Task: estimate the r2SCAN ΔSCF result for Mg on B's site next to O on N's site in BN [F-43m] (charge 0, atom: N with 3 B at 1.50 to 1.51 Å and 1 Mg at 1.82 Å, 1.8 Å from the defect) (remark: such values missed their lab check).
Answer: N 1s BE shift vs. pristine crystal -1.39 eV, initial-state term of ΔE_B(N 1s) (defective minus perfect crystal) -1.64 eV and final-state contribution to the N 1s core-level shift relative to the perfect crystal 0.25 eV